crystal & case & theory & remark & result \\
\hline
amorphous Si$_{2}$N$_{2}$O surface terminated with 1.7 NH$_{2}$, 3.4 OH and 3.4 NH groups per nm² & reaction O-H* + Si2H6 → O-SiH2(SiH3)* + H2, in-plane cell area 1.18 nm² & HSE06-D3(BJ)//r²SCAN+rVV10 & not checked against measurements; its edge-sharing tetrahedra may be unusually reactive; one patch of a glass that a learned potential made; the slab has a lower form & ΔE$_{r}$ for forming the adsorbed products from the non-interacting reactants -1.01 eV; reaction energy from the separated reactants to the separated products -1.03 eV \\
the reaction CCHCHCHCHCC* → CCCHCHCHCC* + H* on Mo(110) & - & r²SCAN+rVV10//rev-vdW-DF2 & not checked against measurements & surface reaction energy ΔE, each adsorbate in its own cell -0.22 eV \\